Computed values

Ag2 Cs2 Se4 Ti1 (space group P4_2/mcm, No. 132), using the Cs2Ag2TiS4 cell parameters
functional: PBEsol
electron effective mass: 0.80 electron masses